Task: estimate the DFT-r2SCAN result for tetragonal VNb2Mn3 (I4/mmm).
Answer: density of states within about 0.4 eV of the Fermi energy 0.392 states/eV per atom

Task: estimate the MN12-L result for beta-AgBiSe2 (P = 1.5 GPa).
Answer: median optical transition energy 2.670 eV

Q: What does DFT-PBEsol give for tetragonal Ti2TaSn (P42/mmc) (biaxial ε∥ = -1%, (001) plane)?
A: The density of states within about 0.2 eV of the Fermi energy is 1.619 states/eV per atom, the strain energy is 3.152 meV atom⁻¹ and the mean biaxial stress (tension positive) is -2.956 GPa.

Q: What does DFT-HSE06 give for orthorhombic Co6HfTaTiSi6 (Fmm2)?
A: The density of states within about 0.4 eV of the Fermi energy is 0.311 states/eV per atom.

Q: What does DFT-r2SCAN give for tetragonal Fe7Pd (I4/mmm)?
A: The longitudinal wave speed cL in a polycrystal is 5.735 km/s, the transverse sound velocity vt of the polycrystalline aggregate is 2.926 km/s and the elastic Debye temperature θD is 423.0 K.

Q: What does DFT-r2SCAN give for hexagonal La3CuHfS7 (P63) (remark: doubtful: it relaxed to a cell whose proportions differ from the given one's by over 8%)?
A: The volume per atom is 24.0 Å³/atom.

Task: estimate the LAK result for hexagonal VB2 (biaxial ε∥ = -2.4%, (0001) plane).
Answer: density of states within about 0.2 eV of the Fermi energy 0.404 states/eV per atom, mean carrier speed at the Fermi energy 5.002 10⁵ m/s, strain energy 23.93 meV atom⁻¹ and mean biaxial stress (tension positive) -20.14 GPa

Q: What does DFT-r2SCAN give for orthorhombic Mn5Co6Si (Immm)?
A: The density of states within about 0.4 eV of the Fermi energy is 0.593 states/eV per atom, the spin polarization ratio near the Fermi energy is 68.76 % and the maximum site-projected spin moment is 3.156 Bohr magnetons.

Task: estimate the r²SCAN0 result for monoclinic ordered SnS0.5Se1.5 (Cm) (Cm ordering, 46% unlike pairs).
Answer: calculated electronic band gap 3.28 eV

Q: What does DFT-PBEsol give for monoclinic RuAgCu2 (P2/m) (biaxial ε∥ = +2.4%, (001) plane)?
A: The volume per atom is 13.7 Å³/atom.

Q: What does DFT-r2SCAN give for rhombohedral ordered Mg0.5Hg0.5S0.25Te0.75 (R3m)?
A: The mass per unit volume is 5.609 g/cm^3, the average nearest-neighbor distance ⟨dNN⟩ is 2.683 angstrom, the a-axis lattice constant is 4.511 angstrom, the unit-cell parameter c is 43.57 angstrom and the Mg-site bond length averaged over the 4 nearest neighbours is 2.730 angstrom.

Q: What does MEAM (force field) give for orthorhombic PtNi7 (Cmmm)?
A: The bulk modulus is 196 GPa.